Calculated properties

r2SCAN on r2SCAN+rVV10 geometries gives a surface Ru atom (bonded to 9 Ru, and to Ti of the adsorbate; level with the adsorbate-free surface's top heavy atom; one of 2 alike) beside the adsorbed product of the step Ti(NMe2)3* → Ti(NMe2)2* + NMe2* (earlier: Ti(NMe2)4 dissociates at its bond to NMe2) on Ru(0001) (clean surface) (adsorbate coverage of 0.99 per nm²) (remark: the product may have lower forms) a Bader charge of Ru (ground state) of -0.35 e and a Bader charge of Ru (with the core hole, counting its charge) of -0.59 e.